Task: estimate the DFT (r2SCAN) result for Ba2NiRh2 (Immm).
Answer: log-log slope of magnetic moment versus volume 3.97 and hydrostatic bulk modulus 60.6 GPa

Task: estimate the DFT (r2SCAN) result for Co2FeGe4 (C2/m).
Answer: log-log slope of magnetic moment versus volume 2.45 and hydrostatic bulk modulus 125 GPa

Task: estimate the DFT (r2SCAN) result for Co2Ge2MgSr (P-3m1).
Answer: log-log slope of magnetic moment versus volume 1.66 and hydrostatic bulk modulus 68.2 GPa

Task: estimate the DFT (r2SCAN) result for Fe2PtO (C2).
Answer: log-log slope of magnetic moment versus volume 0.12 and hydrostatic bulk modulus 134 GPa